First-principles data

Within GFN1-xTB (tight binding), ordered WS1.5Se0.5 in P-6m2 (P-6m2 configuration, 15% heteroatomic pairs) is found to have a total-energy difference E − E(ordered P3m1) of -6.551 meV/atom.